CdHgO2 (P4/mmm), +1.5% uniaxial strain along [100]; GGA-PBE; density of states within about 0.2 eV of the Fermi level: 0.151 states/eV per atom; mean Fermi velocity: 3.402 10⁵ m/s; energy relative to the unstrained cell: 0.939 meV/atom; uniaxial stress, positive in tension: 1.393 GPa
nickel(II) oxide (R-3m, rhombohedral); PBE+rVV10L+U; magnetic moment: 0.00 μB per atom
aluminium sulfide (R-3, rhombohedral); GGA-PBEsol; theoretical smallest direct gap: 2.349 eV; vs experiment: Al2S3 (P61): band gap = 4.1 eV
TlMgLi2 (Fm-3m, cubic); GGA-PBE; lowest optical phonon at the zone centre (negative if imaginary): 126.8 cm⁻¹
NiCo2Mn (Pmma, orthorhombic), under uniaxial strain of +2% in the [010] direction; GGA-PBEsol; magnetic moment: 1.19 μB per atom
CrTaN2 (Pmm2, orthorhombic); MACE-MPA-0 (machine-learned potential); bulk modulus: 275 GPa
GaScMgO4 (R3m, rhombohedral), under uniaxial strain of +3% in the [0001] direction; PET-OMat-S (machine-learned potential); volume: 11.8 Å³ per atom
MoWO6 (P4cc, tetragonal), +1% isotropic strain within the (001) plane; GGA-PBEsol; volume: 13.6 Å³ per atom
CoRuSi4 (P4/mmm, tetragonal), at p = 16 GPa; LDA; volume: 12.5 Å³ per atom
Ca2K2AsP (P4mm, tetragonal); MACE-MPA-0 (machine-learned potential); formation energy: -0.83 eV per atom
tungsten(VI) oxide (P1, triclinic), -1.5% isotropic strain within the (001) plane; GGA-PBE (remark: doubtful); electron effective mass: 2.30 electron masses; vs experiment: unstrained WO3 (P21/c): electron mass = 0.9 m_e (298 K, approximate value)
Mo2WTaP4 (Pmm2, orthorhombic), +0.8% isotropic strain within the (001) plane; RPBE; volume: 15.3 Å³ per atom
GaIn2Sb3 (I-4m2, tetragonal), +1% isotropic strain within the (001) plane; PET-OMat-S (machine-learned potential); energy relative to the unstrained cell: 1.042 meV/atom; mean in-plane stress, positive in tension: 0.486 GPa
SnGeSSe3 (P3m1), -1% uniaxial strain along [1-100]; r2SCAN+D3(BJ); lattice constant a: 3.644 Å; lattice constant c: 12.27 Å; density: 5.384 g/cm³; mean distance to the nearest neighbour: 2.577 Å; shortest distance from Sn to its first shell of neighbours: 2.564 Å; longest distance from Sn to its first shell of neighbours: 2.666 Å
Ba2FeTeO6 (P4/mmm), P4/mmm order with 33% unlike pairs; GGA-PBEsol; volume: 13.6 Å³ per atom
InYSi2O7 (C2, monoclinic), under uniaxial strain of -2% in the [001] direction; GGA-PBE; volume: 12.8 Å³ per atom